DFT results

At the PET-MAD-S 1.6 (machine-learned potential) level, the AuGa$_2$RhSr (110) surface (No. 129) (film 4.4 angstroms in thickness) shows a surface energy of 1.07 J m-2. According to HSE06, the AsCaLi (001) surface (No. 62) (film 7.8 angstroms in thickness) has a surface energy of 0.83 J m-2. At the r2SCAN+SOC level, NbCu2 (I4/mmm) (remark: doubtful: it includes the strain energy of another functional's geometry) shows an E$_f$ of 0.07 eV atom⁻¹. At the MACE-MPA-0 (machine-learned potential) level, Cr$_2$Pd$_5$Pt (No. 139) (remark: not the ground state) shows a bulk modulus of 171 GPa.